Simulation summary

[DFT (PBEsol)] two layers of pseudomorphic Ag on W(110) (remark: the added element's arrangement is assumed): workfunction = 4.43 eV
[DFT (r2SCAN)] Cu in Fm-3m, cleavage through a sheet of Sn on Cu sites in the (111) plane, 4.52 Sn per nm² or 1 per 4 primitive cells of the plane, neutral cell, cut between atomic planes 2.06 Å apart, with Sn on the relaxed surface after cleaving: workfunction (of the face with Sn) = 4.49 eV
[RPBE//rev-vdW-DF2] CuAl(0 0 1) in C2/m, monoclinic, outer planes as cut: Cu/Cu/Al/Al at depths of 0.0/0.1/1.3/1.5 Å, axes: 12.1 × 4.1 × 6.9 Å (remark: not checked against measurements): workfunction = 4.24 eV
[optB88-vdW//rev-vdW-DF2] platinum dialuminide(1 0 0) in Fm3̄m, cubic, outer planes as cut: Pt/Al2/Pt/Al2 at depths of 0.0/1.5/3.0/4.4 Å (remark: not checked against measurements): workfunction = 4.70 eV
[LDA on rescaled PBEsol geometries] ruthenium monoaluminide in Pm3̄m, cubic, (3 3 1̄) free surface, off-axis (110), non-reconstructed, step termination of lowest PBEsol energy at midpoint μ, min. coordination 7 at Al, aluminum surplus of 0.5 atoms/period after accounting for bulk and terraces (remark: not checked against measurements): workfunction = 4.87 eV
[r2SCAN+rVV10//rev-vdW-DF2] niobium trialuminide(1 0 3) in I4/mmm, tetragonal, outer planes as cut: Nb/Al/Al/Al at depths of 0.0/0.6/1.2/1.7 Å, axes: 3.8 × 3.8 × 8.6 Å (remark: not checked against measurements): workfunction = 3.54 eV
[rev-vdW-DF2] ZrSi2 in Cmcm, (111) surface, outer planes as cut: Si/Si2/Si/Zr at depths of 0.0/0.8/1.6/1.7 Å, axes: 3.7 × 14.8 × 3.7 Å (remark: not checked against measurements): workfunction = 4.92 eV [expt.: ZrSi2 (Cmcm): work function = 3.95 eV]
[r2SCAN+rVV10] bare Ta(110): workfunction = 4.98 eV